{"compound": "intermetallic V3Mn3SnPb", "space_group": "P-6m2", "system": "1/1 superlattice", "method": "DFT (PBEsol)", "magnetization M [μB/atom]": 0.33}
{"compound": "CdGeN2", "space_group": "P3m1", "method": "DFT (PBEsol)", "lattice parameter a [Å]": 3.275, "unit-cell edge length c [Å]": 5.775, "ρ [g/cm^3]": 6.594, "mean NN distance [Å]": 1.924, "avg. NN distance (Ge) [Å]": 1.757}